{"compound": "amorphous mixed oxide of indium, gallium and zinc in the atomic proportions 2:3:1", "system": "Ga atom (neighbours O at 1.81, 1.84, 1.84 and 1.94 Å; nearest metal Ga at 2.71 Å; 2.72 Å from the defect) at an O vacancy (charge +2; the missing O was bonded to 2 Ga and 1 Zn; nearest metals Zn at 2.2 Å, In at 2.5 Å, Ga at 2.7 Å, Ga at 3.0 Å and Zn at 3.2 Å)", "method": "r2SCAN", "remark": "not checked against measurements; a learned potential made the glass; without the cell's charged background, about 0.2 eV higher per unit of positive charge; with the core hole its sign may differ", "Ga 1s binding energy shift in the initial-state approximation, relative to the Ga mean in the pristine film [eV]": 0.47, "initial-state contribution to the Ga 1s binding energy shift, referenced to the same atom with no defect present [eV]": 0.34}
{"compound": "amorphous mixed oxide of indium, gallium and zinc in the atomic proportions 1:3:6", "system": "Ga atom (bonded to 4 O; 2.75 Å from the defect) at interstitial H (charge +1; as a hydroxyl; nearest metals Zn at 2.3 Å, Zn at 2.4 Å, Zn at 2.5 Å, Ga at 2.8 Å and Zn at 2.8 Å)", "method": "r2SCAN", "remark": "not checked against measurements; a learned potential made the glass; without the cell's charged background, about 0.2 eV higher per unit of positive charge; with the core hole its sign may differ", "Ga 1s binding energy shift in the initial-state approximation, relative to the Ga mean in the pristine film [eV]": 0.26, "initial-state contribution to the Ga 1s binding energy shift, referenced to the same atom with no defect present [eV]": 0.17}
{"compound": "amorphous In-Ga oxide (In:Ga = 1:1)", "system": "Ga atom (bonded to 4 O; 2.77 Å from the defect) at an O vacancy holding two H (charge +2; as one H on metal and a hydroxyl; the missing O was bonded to 2 In and 2 Ga; nearest metals Ga at 2.0 Å, In at 2.3 Å, Ga at 2.3 Å, In at 3.0 Å and In at 3.3 Å)", "method": "r2SCAN", "remark": "not checked against measurements; a learned potential made the glass; without the cell's charged background, about 0.2 eV higher per unit of positive charge; with the core hole its sign may differ", "Ga 1s binding energy shift in the initial-state approximation, relative to the Ga mean in the pristine film [eV]": -0.42, "initial-state contribution to the Ga 1s binding energy shift, referenced to the same atom with no defect present [eV]": -0.02}
{"compound": "non-crystalline Ga-Zn oxide of metal composition Ga:Zn = 1:5", "system": "Ga atom (bonded to 5 O; to 4 O without the defect; 3.79 Å from the defect) at an O vacancy (charge 0; the missing O was bonded to 1 Ga and 3 Zn; nearest metals Zn at 1.6 Å, Ga at 1.6 Å, Zn at 2.4 Å, Zn at 2.4 Å and Ga at 3.2 Å)", "method": "r2SCAN", "remark": "not checked against measurements; a learned potential made the glass; with the core hole its sign may differ", "Ga 1s binding energy shift in the initial-state approximation, relative to the Ga mean in the pristine film [eV]": 0.10, "initial-state contribution to the Ga 1s binding energy shift, referenced to the same atom with no defect present [eV]": 0.01}
{"compound": "non-crystalline Ga-Zn oxide of metal composition Ga:Zn = 2:1", "system": "Ga atom (with a share of the trapped electrons; neighbours O at 1.84, 1.91 and 2.28 Å; nearest metal Zn at 2.36 Å; 3.2 Å from the defect) at interstitial H (charge -1; as a hydroxyl; nearest metals Ga at 2.4 Å, Zn at 2.5 Å, Zn at 2.6 Å, Zn at 2.6 Å and Ga at 2.7 Å)", "method": "r2SCAN", "remark": "not checked against measurements; a learned potential made the glass; metals trap two of the electrons; includes a lasting rearrangement of the glass; without the cell's charged background, about 0.2 eV higher per unit of positive charge; with the core hole its sign may differ", "Ga 1s binding energy shift in the initial-state approximation, relative to the Ga mean in the pristine film [eV]": 0.04, "initial-state contribution to the Ga 1s binding energy shift, referenced to the same atom with no defect present [eV]": -0.31}
{"compound": "amorphous mixed oxide of indium, gallium and zinc in the atomic proportions 2:1:3", "system": "Ga atom (bonded to 5 O; 3.68 Å from the defect) at an O vacancy holding two H (charge 0; as two H on metals; the missing O was bonded to 3 In and 1 Zn; nearest metals In at 2.0 Å, In at 2.1 Å, Zn at 2.5 Å, In at 2.6 Å and Zn at 3.2 Å)", "method": "r2SCAN", "remark": "not checked against measurements; a learned potential made the glass; with the core hole its sign may differ", "Ga 1s binding energy shift in the initial-state approximation, relative to the Ga mean in the pristine film [eV]": 0.00, "initial-state contribution to the Ga 1s binding energy shift, referenced to the same atom with no defect present [eV]": 0.11}
{"compound": "non-crystalline In-Ga oxide of metal composition In:Ga = 1:2", "system": "Ga atom (bonded to 5 O; 3.19 Å from the defect) at interstitial H (charge -1; as a hydroxyl; nearest metals Ga at 2.5 Å, Ga at 2.6 Å, In at 2.7 Å, In at 3.2 Å and Ga at 3.2 Å)", "method": "r2SCAN", "remark": "not checked against measurements; a learned potential made the glass; metals trap two of the electrons, and in HSE06 such forms are almost never as stable as charge +1; without the cell's charged background, about 0.2 eV higher per unit of positive charge; with the core hole its sign may differ", "Ga 1s binding energy shift in the initial-state approximation, relative to the Ga mean in the pristine film [eV]": -0.22, "initial-state contribution to the Ga 1s binding energy shift, referenced to the same atom with no defect present [eV]": -0.02}
{"compound": "amorphous In-Ga-Zn oxide (In:Ga:Zn = 1:3:2)", "system": "Ga atom (bonded to 5 O; to 4 O without the defect; 3.49 Å from the defect) at an O vacancy (charge +2; the missing O was bonded to 2 Ga and 1 Zn; nearest metals Ga at 1.9 Å, Zn at 2.6 Å, Ga at 2.6 Å, Ga at 3.3 Å and Zn at 3.4 Å)", "method": "r2SCAN", "remark": "not checked against measurements; a learned potential made the glass; without the cell's charged background, about 0.2 eV higher per unit of positive charge; with the core hole its sign may differ", "Ga 1s binding energy shift in the initial-state approximation, relative to the Ga mean in the pristine film [eV]": -0.09, "initial-state contribution to the Ga 1s binding energy shift, referenced to the same atom with no defect present [eV]": -0.17}
{"compound": "non-crystalline Ga-Zn oxide of metal composition Ga:Zn = 1:1", "system": "Ga atom (neighbours O at 1.81, 1.91, 1.92, 2.02 and 2.02 Å; nearest metal Zn at 2.82 Å), no defects, quench #3", "method": "r2SCAN", "remark": "not checked against measurements; a learned potential made the glass", "Ga 1s binding energy shift in the initial-state approximation, relative to the Ga mean in the pristine film [eV]": -0.09}
{"compound": "amorphous In-Ga oxide (In:Ga = 1:5)", "system": "Ga atom (bonded to 5 O; 3.36 Å from the defect) at interstitial H (charge -1; as H on metal; nearest metals Ga at 1.5 Å, Ga at 2.2 Å, Ga at 2.6 Å, Ga at 3.2 Å and Ga at 3.3 Å)", "method": "r2SCAN", "remark": "not checked against measurements; a learned potential made the glass; usually not the lowest form at this charge; without the cell's charged background, about 0.2 eV higher per unit of positive charge; with the core hole its sign may differ", "Ga 1s binding energy shift in the initial-state approximation, relative to the Ga mean in the pristine film [eV]": -0.16, "initial-state contribution to the Ga 1s binding energy shift, referenced to the same atom with no defect present [eV]": 0.08}
{"compound": "amorphous mixed oxide of indium, gallium and zinc in the atomic proportions 10:1:1", "system": "Ga atom (bonded to 4 O; 3.06 Å from the defect) at two interstitial H from a split H2 (charge 0; as one H on metal and a hydroxyl; the metals nearest to either H are In at 1.9 Å, In at 2.0 Å, In at 2.5 Å, In at 2.6 Å and In at 2.7 Å)", "method": "r2SCAN", "remark": "not checked against measurements; a learned potential made the glass; with the core hole its sign may differ", "Ga 1s binding energy shift in the initial-state approximation, relative to the Ga mean in the pristine film [eV]": 0.08, "initial-state contribution to the Ga 1s binding energy shift, referenced to the same atom with no defect present [eV]": 0.03}
{"compound": "amorphous Ga-Zn oxide (Ga:Zn = 5:1)", "system": "Ga atom (bonded to 4 O; 2.73 Å from the defect) at interstitial H (charge +1; as a hydroxyl; nearest metals Ga at 2.3 Å, Zn at 2.3 Å, Ga at 2.7 Å, Ga at 3.0 Å and Ga at 3.6 Å)", "method": "r2SCAN", "remark": "not checked against measurements; a learned potential made the glass; without the cell's charged background, about 0.2 eV higher per unit of positive charge; with the core hole its sign may differ", "Ga 1s binding energy shift in the initial-state approximation, relative to the Ga mean in the pristine film [eV]": 0.02, "initial-state contribution to the Ga 1s binding energy shift, referenced to the same atom with no defect present [eV]": -0.21}
{"compound": "amorphous InGaZnO4 of low density (4.75 g/cm³)", "system": "Ga atom (bonded to 4 O; 1.93 Å from the defect) at an O vacancy with one H 4.3 Å away (charge +1; as H on metal; the missing O was bonded to 2 In and 1 Ga; the metals nearest to the vacant site are Ga at 1.9 Å, In at 2.4 Å, In at 2.9 Å, Zn at 3.3 Å and Zn at 4.0 Å)", "method": "r2SCAN", "remark": "not checked against measurements; a learned potential made the glass; without the cell's charged background, about 0.2 eV higher per unit of positive charge; with the core hole its sign may differ", "Ga 1s binding energy shift in the initial-state approximation, relative to the Ga mean in the pristine film [eV]": 0.12, "initial-state contribution to the Ga 1s binding energy shift, referenced to the same atom with no defect present [eV]": -0.22}
{"compound": "amorphous In-Ga-Zn oxide (In:Ga:Zn = 1:4:1)", "system": "Ga atom (bonded to 4 O; 3.24 Å from the defect) at interstitial H (charge +1; as a hydroxyl; nearest metals Ga at 2.4 Å, Ga at 2.4 Å, Ga at 2.7 Å, In at 3.1 Å and Ga at 3.1 Å)", "method": "r2SCAN", "remark": "not checked against measurements; a learned potential made the glass; without the cell's charged background, about 0.2 eV higher per unit of positive charge; with the core hole its sign may differ", "Ga 1s binding energy shift in the initial-state approximation, relative to the Ga mean in the pristine film [eV]": -0.10, "initial-state contribution to the Ga 1s binding energy shift, referenced to the same atom with no defect present [eV]": 0.04}
{"compound": "amorphous mixed oxide of indium, gallium and zinc in the atomic proportions 3:2:1", "system": "Ga atom (bonded to 6 O; 3.91 Å from the defect) at an O vacancy (charge 0; the missing O was bonded to 1 In, 2 Ga and 1 Zn; nearest metals Ga at 1.8 Å, In at 1.8 Å, Zn at 2.5 Å, Ga at 2.5 Å and Ga at 3.5 Å)", "method": "r2SCAN", "remark": "not checked against measurements; a learned potential made the glass; with the core hole its sign may differ", "Ga 1s binding energy shift in the initial-state approximation, relative to the Ga mean in the pristine film [eV]": -0.12, "initial-state contribution to the Ga 1s binding energy shift, referenced to the same atom with no defect present [eV]": 0.01}
{"compound": "a-Ga2O3", "system": "Ga atom (bonded to 4 O; 4.00 Å from the defect) at an O vacancy (charge 0; the missing O was bonded to 3 Ga; nearest metals Ga at 1.5 Å, Ga at 1.6 Å, Ga at 2.1 Å, Ga at 3.2 Å and Ga at 3.4 Å)", "method": "r2SCAN", "remark": "not checked against measurements; a learned potential made the glass; with the core hole its sign may differ", "Ga 1s binding energy shift in the initial-state approximation, relative to the Ga mean in the pristine film [eV]": -0.23, "initial-state contribution to the Ga 1s binding energy shift, referenced to the same atom with no defect present [eV]": -0.06}
{"compound": "amorphous mixed oxide of indium, gallium and zinc in the atomic proportions 2:1:2", "system": "Ga atom (bonded to 4 O; 2.91 Å from the defect) at interstitial H (charge +1; as a hydroxyl; nearest metals Ga at 2.4 Å, Zn at 2.4 Å, Ga at 2.9 Å, Zn at 3.0 Å and In at 3.3 Å)", "method": "r2SCAN", "remark": "not checked against measurements; a learned potential made the glass; without the cell's charged background, about 0.2 eV higher per unit of positive charge; with the core hole its sign may differ", "Ga 1s binding energy shift in the initial-state approximation, relative to the Ga mean in the pristine film [eV]": 0.14, "initial-state contribution to the Ga 1s binding energy shift, referenced to the same atom with no defect present [eV]": 0.05}
{"compound": "amorphous mixed oxide of indium, gallium and zinc in the atomic proportions 2:1:1", "system": "Ga atom (neighbours O at 1.82, 1.84 and 1.90 Å; H at 1.60 Å; nearest metal Ga at 3.06 Å; 1.6 Å from the defect) at an O vacancy holding one H (charge -1; as H on metal; the missing O was bonded to 2 In and 1 Ga; nearest metals In at 2.0 Å, In at 2.1 Å, Ga at 2.1 Å, Zn at 2.7 Å and Zn at 3.2 Å)", "method": "r2SCAN", "remark": "not checked against measurements; a learned potential made the glass; it may ionize in a larger cell; metals trap two of the electrons, and in HSE06 such forms are almost never as stable as charge +1; without the cell's charged background, about 0.2 eV higher per unit of positive charge; with the core hole its sign may differ", "Ga 1s binding energy shift in the initial-state approximation, relative to the Ga mean in the pristine film [eV]": 0.01, "initial-state contribution to the Ga 1s binding energy shift, referenced to the same atom with no defect present [eV]": 0.03}
{"compound": "amorphous mixed oxide of indium, gallium and zinc in the atomic proportions 4:1:1", "system": "Ga atom (bonded to 5 O; 3.02 Å from the defect) at an O vacancy with one H 4.1 Å away (charge -1; as H on metal; the missing O was bonded to 3 In and 1 Ga; the metals nearest to the vacant site are In at 1.6 Å, In at 1.7 Å, In at 2.5 Å, In at 3.3 Å and In at 3.4 Å)", "method": "r2SCAN", "remark": "not checked against measurements; a learned potential made the glass; it may ionize in a larger cell; metals trap two of the electrons, and in HSE06 such forms are almost never as stable as charge +1; without the cell's charged background, about 0.2 eV higher per unit of positive charge; with the core hole its sign may differ", "Ga 1s binding energy shift in the initial-state approximation, relative to the Ga mean in the pristine film [eV]": 0.27, "initial-state contribution to the Ga 1s binding energy shift, referenced to the same atom with no defect present [eV]": 0.02}
{"compound": "non-crystalline Ga-Zn oxide of metal composition Ga:Zn = 1:2", "system": "Ga atom (with a share of the trapped electrons; neighbours O at 1.90, 1.93 and 1.98 Å; nearest metal Zn at 2.46 Å; 1.5 Å from the defect) at an O vacancy (charge 0; the missing O was bonded to 1 Ga and 2 Zn; nearest metals Ga at 1.5 Å, Zn at 1.5 Å, Zn at 1.9 Å, Ga at 3.0 Å and Zn at 3.3 Å)", "method": "r2SCAN", "remark": "not checked against measurements; a learned potential made the glass; with the core hole its sign may differ", "Ga 1s binding energy shift in the initial-state approximation, relative to the Ga mean in the pristine film [eV]": 0.05, "initial-state contribution to the Ga 1s binding energy shift, referenced to the same atom with no defect present [eV]": 0.13}
{"compound": "amorphous mixed oxide of indium, gallium and zinc in the atomic proportions 1:2:1", "system": "Ga atom (bonded to 4 O; 3.06 Å from the defect) at an O vacancy holding two H (charge 0; as two H on metals; the missing O was bonded to 1 In, 1 Ga and 1 Zn; nearest metals Zn at 1.8 Å, Ga at 2.1 Å, In at 2.6 Å, Ga at 3.1 Å and Ga at 3.2 Å)", "method": "r2SCAN", "remark": "not checked against measurements; a learned potential made the glass; with the core hole its sign may differ", "Ga 1s binding energy shift in the initial-state approximation, relative to the Ga mean in the pristine film [eV]": -0.19, "initial-state contribution to the Ga 1s binding energy shift, referenced to the same atom with no defect present [eV]": -0.01}
{"compound": "amorphous In-Ga oxide (In:Ga = 2:1)", "system": "Ga atom (bonded to 4 O; 3.48 Å from the defect) at an O vacancy (charge 0; the missing O was bonded to 4 In; nearest metals In at 1.7 Å, In at 1.9 Å, In at 2.3 Å, In at 2.4 Å and Ga at 3.5 Å)", "method": "r2SCAN", "remark": "not checked against measurements; a learned potential made the glass; it may ionize in a larger cell; with the core hole its sign may differ", "Ga 1s binding energy shift in the initial-state approximation, relative to the Ga mean in the pristine film [eV]": -0.03, "initial-state contribution to the Ga 1s binding energy shift, referenced to the same atom with no defect present [eV]": 0.15}